formula, space group, system, functional, remark, result
ordered Ge1.5Si1.5N4, C2, -0.5% uniaxial deformation along [100], GGA-PBE, -, conduction-band effective mass 0.35 mₑ
Cd2Au3, C2/m, +1% uniaxial deformation along [010], GGA-PBEsol, -, lattice parameter along the a axis 9.089 angstrom; unit cell dimension b 4.189 angstrom; cell length c 6.444 angstrom; density 15.10 g/cc; mean nearest-neighbor separation 2.874 angstrom; smallest first-neighbour distance of cadmium 2.871 angstrom
SnSi9, I-4m2, -, PET-OMAD-S (machine-learned potential), -, E_f 0.05 eV atom⁻¹
ordered PbZr0.5Ti0.5O3, P4/mmm, at 7.5 GPa, LDA, doubtful, conduction-band effective mass 0.69 mₑ